Computed values

Compound & Space group & Theory & Result \\
\hline
Bi2ZrMg & P4/mmm & r2SCAN+rVV10 & absorptive part of the interband relative permittivity at 3 eV 12; absorptive part of the interband relative permittivity at 5 eV 11 \\
Ca2Rh3Si5 & C2/c & r2SCAN meta-GGA & absorptive part of the interband relative permittivity at 0.5 eV 70; absorptive part of the interband relative permittivity at 0.75 eV 46; absorptive part of the interband relative permittivity at 1 eV 35; absorptive part of the interband relative permittivity at 1.25 eV 27; absorptive part of the interband relative permittivity at 1.5 eV 21; absorptive part of the interband relative permittivity at 2 eV 15 \\
GaY5S4 & I4/m & r2SCAN meta-GGA & absorptive part of the interband relative permittivity at 3 eV 6.2; absorptive part of the interband relative permittivity at 5 eV 5.1 \\
Ga2InNi5 & I4/mmm & r2SCAN meta-GGA & absorptive part of the interband relative permittivity at 0.5 eV 55; absorptive part of the interband relative permittivity at 0.75 eV 45; absorptive part of the interband relative permittivity at 1 eV 33; absorptive part of the interband relative permittivity at 1.25 eV 26; absorptive part of the interband relative permittivity at 1.5 eV 20; absorptive part of the interband relative permittivity at 2 eV 13 \\
VBiAgO5 & C2/c & r2SCAN meta-GGA & absorptive part of the interband relative permittivity at 0.5 eV 4.5; absorptive part of the interband relative permittivity at 0.75 eV 2.5; absorptive part of the interband relative permittivity at 1 eV 2.8; absorptive part of the interband relative permittivity at 1.25 eV 1.4; absorptive part of the interband relative permittivity at 1.5 eV 1.3; absorptive part of the interband relative permittivity at 2 eV 0.94 \\
AuSn & Cmcm & r2SCAN meta-GGA & absorptive part of the interband relative permittivity at 0.5 eV 50; absorptive part of the interband relative permittivity at 0.75 eV 44; absorptive part of the interband relative permittivity at 1 eV 50; absorptive part of the interband relative permittivity at 1.25 eV 36; absorptive part of the interband relative permittivity at 1.5 eV 23; absorptive part of the interband relative permittivity at 2 eV 11 \\
VCrRuGa & F-43m & r2SCAN meta-GGA & absorptive part of the interband relative permittivity at 3 eV 30; absorptive part of the interband relative permittivity at 5 eV 9.5 \\
Zn6Sc5Ca & Immm & r2SCAN meta-GGA & absorptive part of the interband relative permittivity at 3 eV 11; absorptive part of the interband relative permittivity at 5 eV 5.8 \\